Relaxed structures from a DFT study of these cases:
- Pt on Si's site with added H near the interface of SiO2 on Si(001) (model 3)
- Pt on Si's site near the interface of SiO2 on Si(001) (model 3)

They can include metastable forms and reference structures, such as a clean host or a free molecule. Learned potentials proposed many of the starting structures, and made any amorphous part.

A periodic cell (H6O69PtSi132, charge +1, net moment 1 μB), relaxed in r2SCAN:
208
Lattice="10.8886 0 0 0 10.8886 0 0.5359 0.1607 30.0152" pbc="T T T"
O 2.798 8.168 0.134
O 8.314 2.678 0.237
Si 4.38 4.094 0.63
Si 1.64 7.082 0.584
Si 3.92 9.291 0.59
Si 1.262 1.253 0.704
Si 7.431 7.339 0.73
Si 9.112 9.069 0.7
Si 7.232 1.548 0.759
Si 9.432 3.745 0.813
Si 2.79 5.386 1.834
Si 8.302 5.484 1.943
Si 0.06 8.179 1.942
Si 5.557 8.168 1.909
Si 2.812 10.885 1.947
Si 5.652 2.742 2.045
Si 8.275 10.805 2.069
Si 10.922 2.587 2.167
Si 4.195 6.725 3.231
Si 4.207 1.342 3.303
Si 1.468 4.056 3.303
Si 9.692 6.753 3.348
Si 1.433 9.526 3.315
Si 6.965 4.124 3.376
Si 6.817 9.521 3.376
Si 9.609 1.222 3.485
Si 2.821 8.102 4.61
Si 2.827 2.689 4.664
Si 8.261 2.679 4.734
Si 0.132 5.387 4.715
Si 5.521 5.419 4.693
Si 8.246 8.116 4.664
Si 5.502 10.875 4.738
Si 0.114 10.794 4.789
Si 4.182 4.029 6.045
Si 1.493 6.759 6.04
Si 6.884 6.769 6.043
Si 4.143 9.459 6.03
Si 1.472 1.324 6.052
Si 6.889 1.323 6.085
Si 9.645 4.02 6.061
Si 9.6 9.438 6.079
Si 10.981 2.648 7.426
Si 5.525 2.669 7.429
Si 2.835 5.39 7.419
Si 8.237 5.372 7.379
Si 5.515 8.12 7.412
Si 10.979 8.08 7.406
Si 2.798 10.82 7.399
Si 8.248 10.82 7.436
Si 9.595 6.714 8.729
Si 4.173 1.271 8.751
Si 9.613 1.289 8.796
Si 1.461 4.01 8.75
Si 6.899 4.019 8.773
Si 4.189 6.744 8.798
Si 1.431 9.467 8.755
Si 6.877 9.455 8.795
Si 2.82 2.629 10.091
Si 10.938 5.35 10.066
Si 8.243 8.046 10.117
Si 2.784 8.114 10.122
Si 10.963 10.794 10.149
Si 8.232 2.649 10.156
Si 5.575 5.379 10.159
Si 5.5 10.813 10.151
Si 4.16 4.016 11.441
Si 1.344 6.752 11.394
Si 1.495 1.256 11.452
Si 6.845 1.301 11.519
Si 9.634 3.996 11.481
Si 4.167 9.423 11.517
Si 9.564 9.415 11.474
Si 6.965 6.668 11.575
Si 2.722 5.397 12.667
Si 11.008 2.611 12.764
Si 10.875 8.023 12.843
Si 8.152 10.725 12.82
Si 5.441 2.65 12.899
Si 5.545 8.032 12.865
Si 2.805 10.795 12.873
Si 8.398 5.326 13
Si 9.599 1.214 14.001
Si 1.449 4.038 14.064
Si 4.098 6.639 14.079
Si 1.4 9.368 14.085
Pt 6.876 3.982 14.19
Si 4.129 1.273 14.271
Si 6.821 9.403 14.295
Si 9.655 6.727 14.426
Si 4.837 4.616 15.167
Si 8.449 2.695 15.39
Si 3.067 3.028 15.418
Si 2.854 8.133 15.45
Si 10.881 10.697 15.399
Si 0.338 5.381 15.629
Si 5.571 10.912 15.645
Si 8.101 8.023 15.756
O 1.064 0.822 16.119
Si 10.167 3.626 16.715
Si 4.024 9.609 16.84
Si 7.278 1.22 16.854
Si 1.963 6.606 16.943
Si 9.318 9.698 16.897
O 2.455 2.759 16.958
Si 0.969 2.064 17.163
Si 4.942 5.51 17.29
O 8.329 10.938 17.374
O 3.348 5.917 17.529
H 3.015 10.498 17.48
Si 6.783 7.096 17.575
O 6.821 2.148 18.116
H 9.68 3.974 18.062
O 1.137 7.247 18.188
O 10.021 9.03 18.219
O 5.267 4.318 18.346
Si 5.352 8.669 18.494
O 0.583 1.374 18.575
Si 6.491 3.476 18.987
O 9.642 6.493 18.982
Si 10.691 7.737 18.956
O 7.781 4.459 19.131
Si 8.098 6.061 19.303
O 5.871 10.009 19.285
O 4.665 7.693 19.628
Si 11.059 1.338 20.142
O 5.983 3.009 20.427
O 11.138 8.219 20.429
O 9.451 1.266 20.452
O 0.752 2.707 20.731
Si 5.685 10.5 20.824
O 0.798 10.855 20.761
O 7.896 6.393 20.885
O 4.631 0.821 20.964
O 3.36 3.099 20.974
Si 4.613 7.758 21.25
O 7.12 0.145 21.298
Si 4.768 2.399 21.296
O 1.68 5.072 21.428
Si 11.005 9.518 21.39
Si 8.681 0.358 21.576
Si 1.893 3.453 21.584
O 9.419 9.805 21.593
O 3.095 7.405 21.664
O 5.109 9.245 21.682
O 5.57 6.665 21.942
Si 7.067 6.156 22.26
Si 2.383 6.154 22.403
O 7.056 4.594 22.703
O 5.215 2.634 22.833
O 0.804 9.208 22.809
O 8.797 1.043 23.03
O 1.683 2.893 23.079
O 3.525 5.3 23.172
O 1.355 6.729 23.499
O 7.664 7.041 23.472
Si 6.254 3.555 23.665
H 2.144 3.288 23.826
Si 0.674 8.109 23.986
O 10.026 7.783 24.275
Si 8.124 1.215 24.485
O 7.235 2.57 24.485
O 5.409 4.436 24.732
Si 3.963 5.147 24.708
Si 8.604 7.256 24.768
O 7.227 10.789 24.871
O 2.801 4.195 25.334
O 1.364 8.667 25.319
O 4.032 6.599 25.392
O 9.338 1.406 25.533
O 8.743 5.829 25.539
O 5.475 8.828 25.72
O 8.007 8.393 25.76
Si 6.912 9.576 25.914
H 2.834 10.654 25.877
O 0.753 2.689 26.134
Si 4.562 7.695 26.456
Si 2.166 9.485 26.456
Si 10.162 2.229 26.641
Si 2.026 3.562 26.602
O 9.355 3.599 26.986
Si 8.951 5.173 27.003
O 3.282 8.465 27.083
O 3.075 2.599 27.361
O 5.221 4.171 27.439
O 6.929 10.23 27.401
O 1.602 4.787 27.558
O 5.405 6.858 27.575
O 1.121 9.986 27.592
O 5.347 1.456 27.737
O 10.14 6.018 27.741
O 7.57 5.319 27.822
O 10.362 1.204 27.892
Si 4.529 2.817 28.021
Si 5.994 5.444 28.11
Si 6.127 0.237 28.473
Si 0.56 5.508 28.551
Si 11.002 10.764 28.579
O 9.884 9.721 29.145
O 1.361 6.71 29.276
H 7.679 7.26 29.315
O 5.083 10.172 29.274
O 7.182 0.919 29.48
O 4.382 3.09 29.614
O 10.929 4.413 29.616
H 2.315 2.324 29.696
O 5.751 5.338 29.721
O 0.879 0.304 29.939

A periodic cell (H6O69PtSi132, charge -1, net moment 1 μB), relaxed in r2SCAN:
208
Lattice="10.8886 0 0 0 10.8886 0 0.5359 0.1607 30.0152" pbc="T T T"
O 2.794 8.176 0.122
O 8.307 2.688 0.225
Si 4.377 4.1 0.644
Si 1.639 7.091 0.592
Si 3.916 9.298 0.596
Si 1.263 1.272 0.714
Si 7.431 7.356 0.736
Si 9.114 9.082 0.711
Si 7.229 1.557 0.766
Si 9.423 3.754 0.817
Si 2.785 5.394 1.833
Si 8.303 5.497 1.937
Si 0.062 8.189 1.944
Si 5.553 8.18 1.912
Si 2.812 10.897 1.945
Si 5.652 2.751 2.048
Si 8.271 10.819 2.071
Si 10.909 2.597 2.169
Si 4.193 6.733 3.236
Si 4.204 1.353 3.308
Si 1.462 4.064 3.307
Si 1.432 9.539 3.32
Si 6.965 4.139 3.375
Si 9.689 6.763 3.351
Si 6.813 9.533 3.382
Si 9.603 1.232 3.495
Si 2.818 8.114 4.608
Si 2.824 2.7 4.664
Si 8.255 2.696 4.731
Si 0.127 5.399 4.716
Si 5.523 5.427 4.69
Si 8.243 8.127 4.665
Si 5.499 10.887 4.742
Si 0.112 10.806 4.789
Si 4.184 4.039 6.045
Si 1.491 6.773 6.041
Si 6.88 6.781 6.047
Si 4.138 9.47 6.034
Si 1.468 1.337 6.057
Si 6.883 1.343 6.086
Si 9.635 4.035 6.064
Si 9.597 9.452 6.082
Si 5.518 2.679 7.434
Si 10.972 2.663 7.419
Si 2.839 5.402 7.406
Si 8.232 5.387 7.386
Si 5.514 8.133 7.412
Si 10.975 8.092 7.407
Si 2.793 10.832 7.401
Si 8.244 10.84 7.429
Si 1.457 4.028 8.73
Si 9.59 6.735 8.739
Si 4.164 1.28 8.761
Si 9.607 1.306 8.799
Si 6.892 4.031 8.782
Si 4.188 6.754 8.799
Si 1.426 9.479 8.762
Si 6.873 9.48 8.788
Si 2.793 2.644 10.077
Si 10.945 5.358 10.051
Si 2.783 8.122 10.12
Si 8.229 8.078 10.115
Si 8.234 2.664 10.158
Si 5.565 5.392 10.163
Si 5.502 10.826 10.156
Si 10.955 10.807 10.152
Si 4.136 4.009 11.424
Si 1.341 6.76 11.395
Si 1.476 1.274 11.464
Si 6.832 1.327 11.524
Si 9.636 4.033 11.469
Si 4.163 9.429 11.524
Si 9.553 9.441 11.491
Si 6.979 6.687 11.563
Si 2.718 5.401 12.666
Si 10.977 2.624 12.771
Si 10.87 8.032 12.843
Si 8.153 10.77 12.839
Si 5.443 2.706 12.882
Si 5.542 8.025 12.862
Si 2.798 10.804 12.871
Si 8.363 5.316 12.964
Si 9.564 1.273 14.07
Si 1.446 4.032 14.062
Si 4.125 6.597 14.092
Si 1.394 9.373 14.089
Si 4.144 1.291 14.233
Pt 6.902 3.96 14.185
Si 6.818 9.414 14.287
Si 9.645 6.703 14.387
Si 4.88 4.554 15.166
Si 3.08 3.024 15.401
Si 2.864 8.119 15.426
Si 10.866 10.706 15.394
Si 8.42 2.75 15.51
Si 0.328 5.371 15.622
Si 5.587 10.943 15.637
Si 8.11 8.011 15.727
O 1.063 0.79 16.155
Si 10.21 3.609 16.765
Si 4.043 9.603 16.806
Si 7.313 1.213 16.895
Si 1.967 6.594 16.92
Si 9.312 9.68 16.889
O 2.499 2.725 16.955
Si 1.006 2.057 17.168
Si 4.923 5.461 17.262
O 8.308 10.88 17.43
O 3.342 5.906 17.538
Si 6.779 7.062 17.534
H 3.037 10.463 17.492
H 9.813 3.982 18.139
O 6.796 2.083 18.198
O 1.144 7.225 18.187
O 10.029 9.01 18.216
O 5.26 4.304 18.367
Si 5.361 8.641 18.458
O 0.655 1.372 18.606
Si 10.694 7.713 18.936
Si 6.485 3.457 18.99
O 9.642 6.474 18.989
O 7.784 4.434 19.128
Si 8.088 6.043 19.265
O 5.878 9.976 19.279
O 4.665 7.685 19.619
Si 11.072 1.316 20.141
O 9.458 1.233 20.436
O 11.137 8.192 20.424
O 5.98 3.04 20.459
O 0.727 2.676 20.796
Si 5.687 10.482 20.8
O 0.8 10.832 20.777
O 7.88 6.378 20.861
O 4.648 0.816 20.954
O 3.346 3.068 20.997
Si 4.612 7.754 21.231
O 7.121 0.12 21.299
Si 4.772 2.392 21.297
O 1.676 5.047 21.448
Si 11.003 9.489 21.377
Si 8.684 0.334 21.557
Si 1.886 3.427 21.61
O 9.419 9.78 21.6
O 3.096 7.389 21.662
O 5.094 9.242 21.678
O 5.566 6.672 21.952
Si 7.066 6.153 22.236
Si 2.391 6.139 22.402
O 7.052 4.595 22.705
O 5.207 2.622 22.845
O 0.801 9.182 22.803
O 8.802 1.031 23.013
O 1.693 2.889 23.119
O 3.536 5.29 23.174
O 1.368 6.71 23.509
O 7.68 7.034 23.451
Si 6.253 3.55 23.658
H 2.168 3.295 23.851
Si 0.682 8.092 23.984
O 10.037 7.763 24.292
Si 8.136 1.214 24.466
O 7.246 2.568 24.472
O 5.416 4.426 24.737
Si 3.976 5.146 24.709
Si 8.602 7.247 24.757
O 7.239 10.791 24.869
O 2.81 4.207 25.346
O 1.375 8.662 25.311
O 4.05 6.603 25.384
O 9.355 1.413 25.51
O 8.727 5.823 25.536
O 8.004 8.391 25.745
O 5.477 8.837 25.721
Si 6.917 9.581 25.913
H 2.839 10.648 25.876
O 0.76 2.7 26.137
Si 4.571 7.697 26.455
Si 2.167 9.48 26.454
Si 10.167 2.231 26.632
Si 2.033 3.57 26.612
O 9.352 3.597 26.972
Si 8.952 5.172 27.001
O 3.285 8.46 27.078
O 3.083 2.603 27.361
O 5.228 4.173 27.436
O 6.935 10.235 27.397
O 1.609 4.795 27.565
O 5.416 6.859 27.567
O 1.116 9.984 27.578
O 5.35 1.457 27.731
O 10.149 6.017 27.722
O 7.574 5.316 27.826
O 10.361 1.198 27.873
Si 4.537 2.82 28.026
Si 5.998 5.444 28.117
Si 6.13 0.239 28.478
Si 0.559 5.514 28.558
Si 11.007 10.768 28.579
O 9.891 9.73 29.147
O 1.355 6.719 29.276
H 7.682 7.283 29.316
O 5.083 10.171 29.266
O 7.184 0.928 29.476
O 4.391 3.095 29.613
O 10.916 4.412 29.603
H 2.312 2.354 29.713
O 5.748 5.343 29.721
O 0.9 0.324 29.916

A periodic cell (H6O69PtSi132, charge -2), relaxed in r2SCAN:
208
Lattice="10.8886 0 0 0 10.8886 0 0.5359 0.1607 30.0152" pbc="T T T"
O 2.83 8.187 0.126
O 8.34 2.699 0.223
Si 4.414 4.104 0.631
Si 1.675 7.099 0.597
Si 3.947 9.307 0.623
Si 1.307 1.276 0.711
Si 9.156 9.092 0.736
Si 7.269 1.559 0.762
Si 9.449 3.769 0.826
Si 7.47 7.372 0.76
Si 2.835 5.408 1.836
Si 5.595 8.203 1.934
Si 2.848 0.025 1.964
Si 5.695 2.762 2.039
Si 8.34 5.511 1.96
Si 0.109 8.203 1.957
Si 8.32 10.839 2.083
Si 0.065 2.613 2.163
Si 4.252 1.377 3.314
Si 1.512 4.082 3.309
Si 4.239 6.755 3.255
Si 1.472 9.56 3.343
Si 6.996 4.153 3.387
Si 9.737 6.783 3.364
Si 6.863 9.56 3.397
Si 9.651 1.26 3.508
Si 2.87 8.145 4.63
Si 2.89 2.737 4.672
Si 8.309 2.731 4.743
Si 0.187 5.427 4.723
Si 5.572 5.454 4.713
Si 8.304 8.16 4.676
Si 5.556 0.034 4.751
Si 0.167 10.843 4.812
Si 4.205 9.506 6.048
Si 1.546 1.378 6.067
Si 6.941 1.38 6.099
Si 4.23 4.081 6.083
Si 9.705 4.066 6.077
Si 1.541 6.802 6.064
Si 6.959 6.801 6.058
Si 9.655 9.483 6.105
Si 0.172 2.712 7.43
Si 8.335 5.436 7.414
Si 0.153 8.134 7.438
Si 5.587 8.155 7.407
Si 2.88 10.89 7.418
Si 8.306 10.883 7.445
Si 5.601 2.738 7.455
Si 2.868 5.438 7.455
Si 9.706 1.348 8.786
Si 4.236 1.364 8.785
Si 1.478 4.081 8.818
Si 6.998 4.084 8.801
Si 4.248 6.8 8.805
Si 9.683 6.78 8.808
Si 1.508 9.537 8.767
Si 6.931 9.506 8.783
Si 2.877 2.729 10.137
Si 8.29 8.131 10.142
Si 2.874 8.198 10.127
Si 5.59 10.883 10.126
Si 8.391 2.726 10.153
Si 5.634 5.441 10.151
Si 11.004 5.424 10.206
Si 11.047 10.864 10.156
Si 7.015 1.317 11.423
Si 1.538 1.339 11.498
Si 4.309 4.034 11.479
Si 1.532 6.823 11.482
Si 9.672 9.474 11.487
Si 4.221 9.556 11.517
Si 9.648 4.098 11.639
Si 6.995 6.751 11.566
Si 5.692 2.642 12.781
Si 3.016 5.536 12.778
Si 5.621 8.201 12.828
Si 8.345 10.866 12.823
Si 0.266 2.739 12.874
Si 10.964 8.072 12.858
Si 2.836 10.865 12.926
Si 8.099 5.282 13.077
Si 9.649 1.417 14.147
Si 1.814 4.1 14.124
Si 4.365 1.303 14.155
Si 1.391 9.471 14.182
Si 6.976 9.512 14.222
Si 9.636 6.679 14.26
Si 4.261 6.943 14.269
Pt 6.504 4.101 14.443
Si 4.011 3.423 15.071
Si 8.244 2.786 15.466
Si 0.289 5.33 15.472
Si 11.01 10.936 15.496
Si 5.886 5.917 15.63
Si 2.778 8.197 15.575
Si 8.345 8.175 15.615
Si 5.663 10.901 15.614
O 1.24 1.057 16.218
Si 10.083 3.662 16.691
Si 4.043 9.69 16.849
Si 7.327 1.181 16.883
Si 1.752 6.495 16.868
Si 9.459 9.807 16.914
Si 0.888 2.186 17.346
Si 3.453 3.892 17.266
Si 6.903 7.242 17.304
O 2.888 5.433 17.409
O 8.348 10.892 17.469
H 3.178 10.664 17.576
O 2.284 2.884 17.857
H 9.722 4.192 18.027
O 6.712 1.987 18.191
O 4.804 3.883 18.192
O 1.035 7.13 18.201
O 10.007 8.992 18.245
Si 5.384 8.63 18.395
O 11.117 1.297 18.561
Si 6.199 3.375 18.831
O 7.386 4.496 18.848
Si 10.587 7.639 18.931
O 9.507 6.422 18.956
Si 7.916 6.032 19.091
O 5.964 9.888 19.312
O 4.754 7.585 19.533
Si 10.857 1.239 20.134
O 5.826 3.082 20.382
O 11.008 8.079 20.445
O 9.27 1.172 20.525
O 7.693 6.296 20.709
O 0.632 10.751 20.708
O 0.612 2.57 20.767
Si 5.612 10.417 20.793
O 4.597 0.782 20.852
O 3.227 2.977 21.033
Si 4.55 7.677 21.133
Si 4.689 2.348 21.246
O 1.552 4.953 21.433
Si 10.882 9.408 21.351
O 3.025 7.25 21.478
O 6.984 10.915 21.478
Si 8.561 0.234 21.644
Si 1.751 3.332 21.597
O 4.898 9.196 21.604
O 9.3 9.68 21.625
O 5.498 6.675 21.978
Si 6.996 6.103 22.149
Si 2.317 6.068 22.317
O 6.981 4.549 22.637
O 5.179 2.544 22.786
O 0.746 9.165 22.76
O 8.785 0.923 23.089
O 1.533 2.83 23.119
O 3.466 5.244 23.114
O 7.711 6.952 23.343
O 1.347 6.703 23.44
Si 6.2 3.5 23.597
H 2.018 3.255 23.834
Si 0.656 8.073 23.937
O 10.018 7.741 24.268
O 7.209 2.552 24.434
Si 8.093 1.197 24.51
Si 3.923 5.119 24.645
O 5.349 4.372 24.671
Si 8.575 7.205 24.683
O 7.175 10.798 24.928
O 2.756 4.204 25.315
O 4.037 6.575 25.324
O 1.359 8.647 25.259
O 8.724 5.802 25.501
O 9.304 1.429 25.557
O 7.937 8.346 25.654
O 5.425 8.829 25.729
Si 6.878 9.545 25.92
H 2.852 10.599 25.856
O 0.759 2.686 26.167
Si 4.532 7.656 26.424
Si 2.145 9.445 26.422
Si 2.043 3.56 26.614
Si 10.157 2.235 26.66
O 9.358 3.613 26.988
Si 8.976 5.193 26.981
O 3.231 8.393 27.05
O 3.133 2.606 27.324
O 5.307 4.139 27.409
O 6.94 10.163 27.422
O 5.389 6.823 27.528
O 1.094 9.978 27.531
O 1.644 4.78 27.584
O 5.387 1.432 27.723
O 10.198 6.031 27.671
O 7.607 5.374 27.812
O 10.36 1.199 27.894
Si 4.584 2.806 28.006
Si 6.025 5.438 28.094
Si 6.164 0.219 28.488
Si 0.586 5.529 28.551
Si 11.03 10.766 28.577
O 9.926 9.733 29.166
O 1.386 6.729 29.275
H 7.718 7.301 29.339
O 5.105 10.183 29.289
O 7.231 0.923 29.464
O 4.429 3.102 29.588
O 10.91 4.444 29.592
H 2.359 2.364 29.716
O 5.775 5.345 29.695
O 0.974 0.323 29.88

A periodic cell (H6O69PtSi132, charge -1, net moment 1 μB), relaxed in r2SCAN:
208
Lattice="10.8886 0 0 0 10.8886 0 0.5359 0.1607 30.0152" pbc="T T T"
O 2.838 8.182 0.13
O 8.349 2.695 0.225
Si 4.419 4.101 0.627
Si 1.682 7.094 0.592
Si 3.954 9.303 0.62
Si 1.311 1.268 0.708
Si 9.162 9.086 0.733
Si 7.275 1.556 0.756
Si 9.459 3.765 0.822
Si 7.477 7.363 0.756
Si 2.842 5.404 1.834
Si 5.603 8.196 1.931
Si 2.855 0.019 1.963
Si 5.702 2.758 2.035
Si 8.348 5.505 1.958
Si 0.117 8.197 1.954
Si 8.326 10.835 2.079
Si 0.074 2.608 2.162
Si 4.264 1.37 3.31
Si 1.523 4.075 3.306
Si 4.248 6.748 3.252
Si 1.482 9.551 3.339
Si 7.008 4.142 3.386
Si 9.747 6.775 3.36
Si 6.873 9.551 3.393
Si 9.662 1.252 3.504
Si 2.879 8.136 4.628
Si 5.567 0.025 4.748
Si 2.9 2.728 4.669
Si 8.321 2.719 4.745
Si 0.196 5.419 4.72
Si 5.583 5.446 4.71
Si 8.314 8.151 4.673
Si 0.176 10.834 4.808
Si 4.213 9.498 6.044
Si 1.553 1.371 6.061
Si 6.951 1.367 6.1
Si 4.24 4.073 6.077
Si 9.715 4.06 6.074
Si 1.549 6.795 6.061
Si 6.968 6.794 6.053
Si 9.664 9.474 6.1
Si 0.184 2.705 7.428
Si 5.612 2.729 7.45
Si 2.878 5.43 7.448
Si 8.343 5.43 7.409
Si 0.162 8.126 7.435
Si 5.596 8.146 7.402
Si 2.887 10.882 7.411
Si 8.317 10.867 7.446
Si 9.718 1.337 8.781
Si 4.247 1.352 8.775
Si 1.498 4.071 8.815
Si 7.013 4.073 8.795
Si 4.259 6.79 8.797
Si 9.694 6.768 8.803
Si 1.52 9.527 8.761
Si 6.944 9.483 8.785
Si 2.891 2.711 10.134
Si 8.402 2.716 10.15
Si 5.645 5.428 10.142
Si 8.305 8.109 10.15
Si 2.886 8.189 10.12
Si 5.599 10.869 10.115
Si 11.056 10.853 10.149
Si 11.023 5.418 10.2
Si 7.014 1.313 11.411
Si 1.549 1.325 11.489
Si 4.304 4.041 11.472
Si 1.533 6.83 11.478
Si 4.23 9.548 11.508
Si 9.676 9.472 11.483
Si 9.673 4.085 11.629
Si 6.989 6.733 11.572
Si 5.686 2.628 12.771
Si 3.015 5.542 12.768
Si 5.633 8.201 12.822
Si 8.341 10.862 12.813
Si 0.292 2.729 12.869
Si 10.971 8.081 12.86
Si 2.841 10.852 12.916
Si 8.145 5.268 13.077
Si 4.35 1.301 14.148
Si 9.654 1.417 14.116
Si 1.82 4.112 14.122
Si 1.404 9.471 14.189
Si 6.978 9.513 14.22
Si 9.648 6.69 14.267
Si 4.278 6.936 14.251
Pt 6.491 4.129 14.415
Si 3.965 3.4 15.108
Si 8.256 2.801 15.423
Si 0.298 5.343 15.474
Si 11.008 10.94 15.498
Si 2.797 8.188 15.577
Si 8.331 8.172 15.623
Si 5.646 10.893 15.601
Si 5.898 5.922 15.668
O 1.216 1.083 16.218
Si 10.069 3.689 16.682
Si 7.287 1.205 16.852
Si 1.746 6.511 16.877
Si 4.035 9.696 16.857
Si 9.441 9.823 16.914
Si 3.426 3.902 17.304
Si 6.889 7.258 17.335
Si 0.856 2.195 17.362
O 2.874 5.446 17.427
O 8.336 10.938 17.417
H 3.148 10.677 17.545
O 2.245 2.902 17.875
H 9.67 4.226 18.001
O 6.691 2.022 18.151
O 4.787 3.9 18.208
O 1.011 7.172 18.181
O 9.97 9.018 18.252
Si 5.367 8.652 18.421
O 11.078 1.302 18.56
Si 6.186 3.389 18.844
O 7.371 4.511 18.848
O 9.495 6.44 18.946
Si 10.568 7.665 18.935
Si 7.91 6.04 19.114
O 5.957 9.905 19.325
O 4.74 7.597 19.54
Si 10.844 1.248 20.145
O 5.829 3.065 20.384
O 10.997 8.097 20.442
O 9.26 1.184 20.537
O 0.616 2.581 20.75
O 7.699 6.297 20.725
O 0.626 10.761 20.707
Si 5.607 10.424 20.816
O 4.586 0.782 20.866
O 3.229 2.99 21.02
Si 4.542 7.679 21.147
Si 4.682 2.35 21.258
O 1.549 4.958 21.433
Si 10.879 9.421 21.362
O 3.017 7.254 21.483
O 6.98 10.924 21.49
Si 1.752 3.338 21.594
O 4.899 9.196 21.615
O 9.297 9.692 21.633
Si 8.558 0.245 21.663
O 5.496 6.67 21.973
Si 6.993 6.101 22.166
Si 2.311 6.071 22.325
O 6.977 4.545 22.64
O 5.171 2.55 22.793
O 0.75 9.17 22.762
O 8.784 0.935 23.103
O 1.538 2.821 23.108
O 3.461 5.247 23.117
O 1.338 6.705 23.443
O 7.701 6.953 23.355
Si 6.196 3.502 23.609
H 2.015 3.241 23.832
Si 0.651 8.078 23.942
O 10.009 7.753 24.258
O 7.2 2.551 24.446
Si 8.086 1.198 24.525
O 5.346 4.38 24.676
Si 3.916 5.12 24.651
Si 8.575 7.207 24.691
O 7.171 10.794 24.926
O 2.752 4.192 25.309
O 4.024 6.574 25.331
O 1.352 8.645 25.266
O 8.736 5.804 25.504
O 9.293 1.426 25.576
O 7.936 8.344 25.664
O 5.423 8.824 25.727
H 2.846 10.601 25.848
Si 6.874 9.541 25.921
O 0.756 2.678 26.167
Si 4.527 7.657 26.426
Si 2.144 9.449 26.422
Si 2.038 3.555 26.611
Si 10.155 2.234 26.669
O 9.364 3.616 26.998
Si 8.977 5.195 26.986
O 3.231 8.4 27.054
O 3.128 2.606 27.33
O 5.301 4.141 27.411
O 6.937 10.162 27.422
O 5.384 6.824 27.532
O 1.096 9.982 27.535
O 1.638 4.781 27.573
O 5.386 1.433 27.726
O 10.192 6.035 27.687
O 7.603 5.375 27.809
O 10.362 1.203 27.908
Si 4.58 2.806 28.007
Si 6.022 5.439 28.092
Si 6.165 0.22 28.486
Si 0.589 5.527 28.548
Si 11.031 10.766 28.58
O 9.927 9.728 29.166
O 1.394 6.724 29.274
H 7.727 7.29 29.336
O 5.109 10.184 29.293
O 7.235 0.919 29.464
O 4.428 3.099 29.592
O 10.926 4.441 29.598
H 2.363 2.351 29.709
O 5.777 5.345 29.696
O 0.971 0.311 29.893
